amorphous HfO2 with 6.7 OH per nm², diethylzinc adsorbed on a full inhibitor layer of butanethiol (bound by BuSH + OH* → C4H9S* + H2O; 3.3 per nm²), less one molecule per cell,, 1.19 nm² cell, gas at 10 Pa by transition-state theory on HSE06-D3(BJ)//r2SCAN+rVV10 (remark: not checked against measurements; one patch of a glass that a learned potential made; with estimated vibrations) -> lg θ_eq for molecular adsorption at 250 °C, with no reactions considered -6.2
amorphous Al2O3 with 7.2 OH per nm², carrying the product of O-H* + RuCpEt(CO)2 → O-RuEt(CO)2* + CpH, H2 adsorbed, A = 1.11 nm², P = 10 Pa by transition-state theory on rev-vdW-DF2//r2SCAN+rVV10 (remark: not checked against measurements; one patch of a glass that a learned potential made; the precursor's own reaction is doubtful; the slab has a lower form) -> lg θ_eq for molecular adsorption at 250 °C, with no reactions considered -7.5
bare W(110), WF6 adsorbed on a full inhibitor layer of butanethiol (bound by BuSH → C4H9S* + ½ H2; 6.1 per nm²), less one molecule per cell,, 1.48 nm² cell, gas at 10 Pa by transition-state theory on r2SCAN+rVV10 (remark: not checked against measurements; the inhibitors move aside, over an unknown barrier; the reference layer relaxed to a lower form; with estimated vibrations) -> lg θ_eq for molecular adsorption at 400 °C, with no reactions considered -0.1
θ-phase TaN(0001) capped by one monolayer of NH in the next N positions, (dimethylamino)trimethylsilane adsorbed, A = 0.89 nm², P = 10 Pa by transition-state theory on r2SCAN+rVV10 (remark: not checked against measurements; a structure isn't fully relaxed) -> lg θ_eq for molecular adsorption at 250 °C, with no reactions considered -7.6
AlN(0001), with NH2 on three in four of the top Al atoms and NH3 on the rest, carrying the product of N-H* + Ru(acac)2(CO)2 → N-Ru(acac)(CO)2* + Hacac, H2 adsorbed, 1.00 nm² cell, gas at 10 Pa by transition-state theory on r2SCAN+rVV10 (remark: not checked against measurements; the polar slab has an unscreened field; the precursor's own reaction is doubtful) -> lg θ_eq for molecular adsorption at 250 °C, with no reactions considered -8.0
bare Cu(111), (benzene)(1,3-cyclohexadiene)ruthenium adsorbed on a full inhibitor layer of butanethiol (bound by BuSH → C4H9S* + ½ H2; 6.1 per nm²), less one molecule per cell,, 1.48 nm² cell, gas at 10 Pa by transition-state theory on r2SCAN+rVV10 (remark: not checked against measurements; with estimated vibrations) -> lg θ_eq for molecular adsorption at 250 °C, with no reactions considered -8.9
α-cristobalite SiO2(101) with a surface Si-H density of 4.9 nm⁻², (cyclopentadienyl)tris(dimethylamido)hafnium adsorbed, A = 1.63 nm², P = 10 Pa by transition-state theory on ωB97M-V//r2SCAN+rVV10 (remark: not checked against measurements) -> lg θ_eq for molecular adsorption at 250 °C, with no reactions considered -8.7
Ru(0001) (clean surface), dicobalt hexacarbonyl tert-butylacetylene adsorbed on a full inhibitor layer of butanethiol (bound by BuSH → C4H9S* + ½ H2; 5.7 per nm²), A = 1.57 nm², P = 10 Pa by transition-state theory on r2SCAN+rVV10 (remark: not checked against measurements; with estimated vibrations) -> lg θ_eq for molecular adsorption at 250 °C, with no reactions considered -9.5